First-principles data

We ran r2SCAN meta-GGA on V5Sb4 (I4/m) and found that its ρ is 6.68 g/cm3, its energy relative to the most stable decomposition products is 65 meV/atom, its cohesive energy is 3.94 eV per atom and its D(EF) is 0.31 per eV per atom. When monoclinic AgAu₅ (C2/m, No. 12) is calculated with r2SCAN meta-GGA, the ρ is 17.29 g/cm3, the energy relative to the most stable decomposition products is 1 meV/atom, the cohesive energy is 3.37 eV per atom and the D(EF) is 0.26 per eV per atom. We ran r2SCAN meta-GGA on monoclinic BaMg₃Ga (P2₁/m, No. 11) and found that its ρ is 3.35 g/cm3, its energy relative to the most stable decomposition products is 40 meV/atom, its cohesive energy is 2.20 eV per atom and its D(EF) is 0.54 per eV per atom. When trigonal MnSnTeO₆ (P321, No. 150) is calculated with r2SCAN meta-GGA, the E_form is -1.58 eV per atom.